With r2SCAN+SOC, we obtain for substitutional I on the Se site (I(Se)) (site 2 of 5) in Hf5S3Se5Te2 [P3m1] (sublattice concentration 1/15) a density of states within about 0.4 eV of the Fermi level of 0.220 states/eV per atom. Calculations on Al7Ag2Ca3 [R-3m] with PBEsol yield a density of states within about 0.4 eV of the Fermi level of 0.395 states/eV per atom. Calculations on Pd4La2GeAs3 [C222] with PBEsol yield a density of states within about 0.4 eV of the Fermi level of 0.426 states/eV per atom. With r²SCAN, we obtain for AgPt3 [P-6m2] a density of states within about 0.4 eV of the Fermi level of 1.037 states/eV per atom. Calculations on a neutral Si-on-Sn antisite (next to 1 C) in Sn2Si4C3Ge3 [Pm] (24-atom cell) with vdW-DF2 yield a density of states within about 0.4 eV of the Fermi level of 0.223 states/eV per atom. Calculations on ReZnSr2O6 [I4/m] with WC yield a density of states within about 0.4 eV of the Fermi level of 0.401 states/eV per atom, a spin polarisation near the Fermi level of 54.07 % and a largest spin moment on one atom of 0.659 μB. With LDA (VWN), we obtain for Pt2Pd4Ge3 [Amm2] a density of states within about 0.4 eV of the Fermi level of 0.244 states/eV per atom. Calculations on SnSiGe2C [Cm] with PBEsol yield a density of states within about 0.4 eV of the Fermi level of 0.150 states/eV per atom and an energy of mixing from SnSi3C and SnGe3C in the Cm structure of 49.67 meV/atom. Calculations on AlCuAgSc [F-43m] with PBEsol yield a density of states within about 0.4 eV of the Fermi level of 0.404 states/eV per atom. Calculations on a neutral native Zn interstitial (Zn(i)) in Zn2ScLa [P4/mmm] (32-atom supercell) with HSE12s yield a density of states within about 0.4 eV of the Fermi level of 0.633 states/eV per atom. With r2SCAN+SOC, we obtain for AlIr7 [Fm-3m] a density of states within about 0.4 eV of the Fermi level of 0.781 states/eV per atom. Calculations on Ga6Nb10C [P-31m] with SG4 yield a density of states within about 0.4 eV of the Fermi level of 0.561 states/eV per atom. Calculations on substitutional O on the N site (O(N)) in Ni2W3N [P4_132] (sublattice concentration 1/4) with r²SCAN yield a density of states within about 0.4 eV of the Fermi level of 0.498 states/eV per atom. With PBEsol, we obtain for a neutral Ni-on-Ir antisite in NbIrNi4 [F-43m] (24-atom cell) a density of states within about 0.4 eV of the Fermi level of 1.092 states/eV per atom. Calculations on substitutional Y on the Nb site (Y(Nb)) in 1T-NbSe2 (sublattice concentration 1/9) with rVV10 yield a density of states within about 0.4 eV of the Fermi level of 0.573 states/eV per atom. With HISS, we obtain for AuPd3YB [P-31m] a density of states within about 0.4 eV of the Fermi level of 0.294 states/eV per atom. Calculations on In3CuIr2Mg3 [P-62m] with AM05 yield a density of states within about 0.4 eV of the Fermi level of 0.410 states/eV per atom. Calculations on In6NPSb4 [Pmm2] with r²SCAN yield a density of states within about 0.4 eV of the Fermi level of 0.094 states/eV per atom. Calculations on neutral antisite Ca on the Al sublattice (Ca(Al)) (site 2 of 4) in Al8Ca3Ba [P3m1] (36-atom supercell) with SG4 yield a density of states within about 0.4 eV of the Fermi level of 0.512 states/eV per atom. With LDA, we obtain for substitutional S on the O site (S(O)) (4-fold site) in PbO2 [Pnma] (12.5% S substitution) (remark: doubtful: the average over energy may be far from the value at the Fermi level itself, and can even change the other way) a density of states within about 0.4 eV of the Fermi level of 0.172 states/eV per atom. With PBEsol, we obtain for a neutral Zn monovacancy (V(Zn)) (site 2 of 4) in Zn8Hf3Sc [P3m1] (36-atom supercell) a density of states within about 0.4 eV of the Fermi level of 0.902 states/eV per atom. With HSE06, we obtain for a neutral Nb monovacancy (V(Nb)) (next to 1 Nb and 7 Ta) in Nb3Ta4 [R-3m] (28-atom supercell) a density of states within about 0.4 eV of the Fermi level of 1.021 states/eV per atom. With TM, we obtain for 6R-TaS2 a density of states within about 0.4 eV of the Fermi level of 0.519 states/eV per atom. With optB86b-vdW, we obtain for substitutional Cr on the vanadium site (Cr(V)) in B2 RuV [Pm-3m] (12.5% Cr substitution) a density of states within about 0.4 eV of the Fermi level of 1.464 states/eV per atom, a spin polarisation near the Fermi level of 18.65 %, a net spin moment of the cell of 4.477 μB and a largest spin moment on one atom of 2.418 μB. Calculations on ZnLi5Cu8 [C2/m] with HSE06 yield a density of states within about 0.4 eV of the Fermi level of 0.236 states/eV per atom. Calculations on Co4Hf2ScSi4 [C2/m] with AM05 yield a density of states within about 0.4 eV of the Fermi level of 0.645 states/eV per atom. With PBEsol, we obtain for substitutional Ga on the Ti site (Ga(Ti)) (6-fold site) in ε-TiO (sublattice concentration 1/18) a density of states within about 0.4 eV of the Fermi level of 0.179 states/eV per atom. With r²SCAN, we obtain for a neutral Fe monovacancy (V(Fe)) in GaFeCr2N [P4/mmm] (30-atom supercell) a density of states within about 0.4 eV of the Fermi level of 0.614 states/eV per atom, a spin polarisation near the Fermi level of -1.66 %, a net spin moment of the cell of 43.37 μB and a largest spin moment on one atom of 2.561 μB. Calculations on substitutional Pb on the Ti site (Pb(Ti)) in SnTi3 [Pm-3m] (sublattice concentration 1/24) with PBEsol yield a density of states within about 0.4 eV of the Fermi level of 1.344 states/eV per atom. With r²SCAN, we obtain for MoHf3N4 [C2/m] a density of states within about 0.4 eV of the Fermi level of 0.401 states/eV per atom. Calculations on Ti5Ru4Al [P4/mmm] with PBEsol yield a density of states within about 0.4 eV of the Fermi level of 0.575 states/eV per atom. Calculations on In substituting for Ir in IrAl3 [P63/mmc] (12.5% In) with r2SCAN+SOC yield a density of states within about 0.4 eV of the Fermi level of 0.210 states/eV per atom.